## ordered Ru2Si0.25Ge0.75 (space group Pm, monoclinic)
PET-OMat-S (machine-learned potential) results
bulk modulus B: 235 GPa

## MgZn2S3 (space group P6_3mc, hexagonal), Cl dopant on a S site (next to 3 Mg and 1 Zn), 4.17% Cl-doped
HSE06 hybrid DFT results
calculated largest eigenvalue gap in the neighborhood of the Fermi level: 3.334 eV
calculated electronic gap between occupied and empty levels: 0.000 eV

## ordered Sr0.5Ca0.5SnO3 (space group Pmn2_1, orthorhombic), Na dopant on a Ca site, 1 out of 4
r2SCAN+rVV10 results
calculated largest eigenvalue gap in the neighborhood of the Fermi level: 2.860 eV
calculated electronic gap between occupied and empty levels: 0.000 eV

## Tl2CSe3 (space group C2/c)
DFT-LDA results
remark: doubtful: it includes the strain energy of another functional's geometry
formation enthalpy: 0.2 eV atom⁻¹

## chalcopyrite CdSiSb2
DFT (PBEsol) results
Hill shear modulus: 24.26 GPa
Young's modulus E in the Hill approximation: 62.91 GPa
single-crystal elastic constant C11: 75.21 GPa
single-crystal elastic constant C12: 39.62 GPa
single-crystal elastic constant C13: 41.36 GPa
single-crystal elastic constant C33: 68.78 GPa

## MgLaY, (100) slab, about 8 Å thick, with indium in place of the outermost magnesium
rVV10 results
E_vac − EF: 3.6 eV

## Y3CoAl3Sn2 (space group P-62m)
PBEsol+DMFT results
largest paramagnetic-state d-shell local moment at long times: 0.161 μB
highest instantaneous on-site magnetic moment of the d electrons: 1.417 μB
quasiparticle mass enhancement factor m*/mb: 1.112

## NbMoSi(001) (space group Pnma, orthorhombic), 16.1 Å thin film
HSE12s results
density of electronic states g(E) within roughly 0.2 eV on either side of the Fermi level: 0.614 states/eV per atom

## K3Pb2Cl8 (space group P-1, triclinic)
r2SCAN meta-GGA results
lattice constant a: 8.569 Å
cell length b: 8.851 Å
c-axis length: 8.892 Å
density ρ: 2.745 g/cm3
mean nearest-neighbour distance: 2.836 Å
average nearest-neighbor distance around K (CN = 6): 3.150 Å

## benitoite-type BaSi4O9, Li dopant on a Si site (6-fold site), 1 out of 8
r2SCAN meta-GGA results
net μ_spin per cell: 3 μB
largest local spin magnetic moment μ_spin: 0.342 μB

## TiTaNbRu3 (space group P4mm, tetragonal), Sc dopant on a Ta site, 1 out of 4
r2SCAN meta-GGA results
density of electronic states g(E) within roughly 0.4 eV on either side of the Fermi level: 0.708 states/eV per atom

## ordered Hf0.5Zr0.5AsS(100) (space group Imm2, orthorhombic), 7.1 Å thin film
r2SCAN meta-GGA results
mean nearest-neighbour distance: 2.504 Å
vertical distance between the film's topmost and bottommost nuclei: 5.841 Å
shortest nearest-neighbor distance: 2.353 Å

## KNaZnSe2(001) (space group C2/c, monoclinic), 5.4 Å thin film
HSE12s results
calculated band gap: 2.9 eV

## ordered Ga0.875Al0.125P0.375As0.625 (space group Cm, monoclinic), Bi dopant on an As site (site 4 of 5), 1 out of 10
DSH results
calculated largest eigenvalue gap in the neighborhood of the Fermi level: 1.455 eV
calculated electronic gap between occupied and empty levels: 1.455 eV

## CsRbTlSb(100) (space group Imm2, orthorhombic), 9.2 Å thin film
MS-B86bl results
E_vac − E_VBM: 2.0 eV

## LaNiAs2(100) (space group P4/nmm, tetragonal), 5.9 Å thin film
DFT (PBEsol) results
density of electronic states g(E) within roughly 0.2 eV on either side of the Fermi level: 0.812 states/eV per atom